DFT results

| crystal | theory | remark | migration barrier of the pair of substitutional Sc and a vacancy on Ru sites (along [1-100]) [eV] | migration barrier of the pair of substitutional Sc and a vacancy on Ru sites (along [11-2-3]) [eV] |
|---|---|---|---|---|
| Sc diffusion along the (11-22)[1-100] symmetric tilt grain boundary in hcp Ru | PBEsol | the same calculation in r2SCAN missed its lab check | 2.80 | 2.18 |